Q: What does rev-vdW-DF2//r2SCAN+rVV10 give for the reaction Hf(NEtMe)4 → Hf(NEtMe)3* + NEtMe* (Hf(NEtMe)4 = tetrakis(ethylmethylamido)hafnium) on bare Cu(111) surface (supercell area of 1.48 nm²) (remark: not checked against measurements)?
A: The reaction energy (from the separated reactants to the adsorbed products, with the surface annealed) is -1.49 eV.

Task: estimate the rev-vdW-DF2 result for the step *Ru(acac)3 → *Ru(CH3C(O)CHC(CH2)O)(acac)2 + *H on the (0001) facet of ruthenium (acac: acetylacetonate) (remark: this method puts whole depositions too far uphill; an adsorbed state has a lower form, perhaps behind a barrier; close to its periodic image, so may depend on the cell's size).
Answer: reaction energy (each species adsorbed separately) -1.91 eV

Q: What does r2SCAN+rVV10//rev-vdW-DF2 give for the reaction Sc(N(CH3)2)2* → Sc(N(CH3)2)* + N(CH3)2* on Al/Sc-terminated Al3Sc(111) (remark: this method puts whole depositions too far uphill)?
A: The reaction energy (each species adsorbed separately) is 0.65 eV.

Task: estimate the HSE06-D3(BJ)//r2SCAN+rVV10 result for the reaction MoH(C5H5)2* + H2 → MoH2(C5H5)2* + H* (with that H on an atom that held the fragment) on amorphous SiO2 with 4.1 OH per nm², carrying the product of O-H* + MoCp2H2 → O-MoH(C5H5)2* + H2 (supercell area of 1.45 nm²) (remark: not checked against measurements; a product has no bond to the surface, and might desorb; one patch of a glass that a learned potential made; other bonds change too; the precursor's own reaction is doubtful; the slab has a lower form).
Answer: reaction energy (from the separated reactants to the adsorbed products) -0.48 eV

Q: What does rev-vdW-DF2//r2SCAN+rVV10 give for the reaction [CH3O]* + Ru(tmm)(CO)3 → [CH3O]Ru(tmm)(CO)2* + CO (Ru(tmm)(CO)3 = tricarbonyl(trimethylenemethane)ruthenium) at a full inhibitor layer of trimethoxy(propyl)silane (bound by Si(nPr)(OMe)3 → SiC5H13O2* + CH3O*; 1.3 per nm²) on bare C54-phase TiSi2(001) (supercell area of 1.57 nm²) (remark: not checked against measurements; other bonds change too; the separated products may be too high; the slab has a lower form)?
A: The reaction energy (from the separated reactants to the separated products) is 1.27 eV.

Q: What does r2SCAN+rVV10 give for the reaction O-H* + Mo(NMe2)4 → O-Mo(NMe2)3* + HNMe2 (Mo(NMe2)4 = tetrakis(dimethylamido)molybdenum) at a full inhibitor layer of bis(dimethylamino)dimethylsilane (bound by SiMe2(NMe2)2 + H* → SiC4H12N* + C2H7N; 1.8 per nm²) on amorphous Al2O3 with 7.2 OH per nm² (1.11 nm² cell) (remark: not checked against measurements; one patch of a glass that a learned potential made; the slab has a lower form)?
A: The reaction energy (from the separated reactants to the separated products) is 0.45 eV.

Task: estimate the optB88-vdW//r2SCAN+rVV10 result for the reaction [C2H5O]* + Mo(NtBu)2(NMe2)2 → NMe2* + [C2H5O]Mo(NtBu)2(NMe2) (Mo(NtBu)2(NMe2)2 = bis(tert-butylimido)bis(dimethylamido)molybdenum) at a full inhibitor layer of ethanol (bound by EtOH → C2H5O* + ½ H2; 6.7 per nm²) on bare W(110) (1.48 nm² cell) (remark: not checked against measurements).
Answer: reaction energy (from the separated reactants to the adsorbed products) 0.12 eV

Q: What does RPBE//rev-vdW-DF2 give for the reaction Ti(N(CH3)2)2Cl2* + H* → Ti(N(CH3)2)2Cl* + HCl* on Al-terminated Al3Ti(110) (remark: this method puts whole depositions too far uphill)?
A: The reaction energy (each species adsorbed separately) is 0.93 eV.